Simulation summary

According to DFT (LDA), a (1 1 0) slab of La2YCu3O6 (lanthanum yttrium copper oxide) (#12) (3.6 Å film) (remark: doubtful: it includes the strain energy of another functional's geometry) has a surface energy of 0.9 J/m2.
At the DFT-PBEsol level, the Hf3C2N (10-10) surface (#164) (8.4 Å film) shows a surface energy of 4.2 J/m2.
According to hybrid DFT (HSE06), the GaMn4C2As (11-20) surface (#187) (7.3 Å film) (remark: doubtful: it includes the strain energy of another functional's geometry) has a surface energy of 1.3 J/m2.
At the DFT-PBEsol level, a (1 1 0) slab of FePdAl2 intermetallic (#123) (4.1 Å film) shows a surface energy of 1.9 J/m2.
According to hybrid DFT (HSE06), a (1 0 0) slab of Lu2Au2Sn intermetallic (#136) (11.6 Å film) (remark: doubtful: it includes the strain energy of another functional's geometry) has a surface energy of 1.3 J/m2.
According to DFT (r2SCAN), the (11-20) surface of Hf2CSi (P63/mmc) (6.5 Å film) has a surface energy of 2.2 J/m2.
At the r²SCAN+SOC level, a (1 1 0) slab of Ag2In3Sn2 intermetallic (#12) (8.4 Å film) (remark: doubtful: it includes the strain energy of another functional's geometry) shows a surface energy of 0.3 J/m2.
At the SevenNet-0 (machine-learned potential) level, a (1 1 0) slab of SrCa2Al intermetallic (#99) (10.9 Å film) shows a surface energy of 0.3 J/m2.
At the MEAM (force field) level, the (100) surface of MoPd3 (I4/mmm) (7.7 Å film) shows a surface energy of 1.9 J/m2.
According to r²SCAN+SOC, the ZrHf2CN2 (0 0 1) surface (#71) (9.7 Å film) has a surface energy of 2.9 J/m2.
At the DFT-PBEsol level, a (1 0 0) slab of Mg2IrSi2 (magnesium iridium silicide) (#127) (9.3 Å film) shows a surface energy of 1.7 J/m2.
According to PET-OMAD-S (machine-learned potential), the V3AsN (1 1 0) surface (#63) (8.8 Å film) has a surface energy of 2.0 J/m2.